Calculated properties

We ran TASK on an As dangling bond (backed by two Ga and one In) with added OH near the interface of Al2O3 on In0.5Ga0.5As(110) (0.6 Å inside In$_{0.5}$Ga$_{0.5}$As from interface 1, the top In$_{0.5}$Ga$_{0.5}$As (110) surface capped by Al$_{2}$O$_{3}$) (remark: one site in one model; one charge is only metastable; a lower structure may be missing; the passivant also bonds to other atoms; the passivant doesn't stay bonded at the defect; the defect moves or rebonds away from this site; a nearby site is lower; a lower state of another sort isn't counted; its depth differs with its charge; the same calculation in HSE06 missed its lab check) and found that its Fermi level position above the In$_{0.5}$Ga$_{0.5}$As VBM where the stable charge state changes between 0 and -1 is -0.57 eV.